With DFT (LDA), we obtain for Heusler Ni2MnGe (Fm-3m, cubic) a net magnetic moment of 0.9 μB per atom.
Calculations on PdNi2Co (P2/m, monoclinic) with optB88-vdW yield a net magnetic moment of 0.8 μB per atom.
With DFT-PBEsol, we obtain for NbCrS4 (Cmmm, orthorhombic) a net magnetic moment of 0.4 μB per atom.
With revPBE, we obtain for InNiAuMn (F-43m, cubic) a net magnetic moment of 1.0 μB per atom.